Simulation summary

hexagonal La2O3 [P-3m1], C on La's site; DFT-HSE06 (remark: C_La can rearrange into a lower defect; shallow levels aren't counted); highest stable charge: 4 e
two-layer pseudowollastonite (CaSiO3) [C2/c], P on Si's site, site 4e at 0 0.84 0.25; DD-RSH-CAM; transition level above valence band (+1/-1): 6.76 eV; transition level below conduction band (+1/-1): 2.15 eV
NaAuS4O14 [P21/c], (010) surface, ending in O over O, S and 2 O, from the bulk band edges; DFT-HSE06; electron affinity: 6.65 eV
Na2CrO4·4H2O [P21/c], (010) surface, ending in OH over H, from the bulk band edges; DFT-HSE06; electron affinity: 3.36 eV
SrPuO2(TeO3)2 [#12]; r2SCAN+rVV10; exfoliation energy: 40.7 meV/Å²; exfoliation energy: 105 meV/atom; layer ionisation energy: 5.77 eV
BaNi4O8 [R-3m]; r2SCAN+U; volume: 13.7 Å³ per atom
Sr0.5Ca0.5V3O7 [Pnma], random alloy; r2SCAN+U; mean sizes of spin moments in atomic spheres (V): 0.70 μB
2H-AlN, Ge(Al)–Li(Al) pair; DFT-r2SCAN (remark: at or just beyond a band edge in HSE06); transition level above valence band (-1/-3): 5.05 eV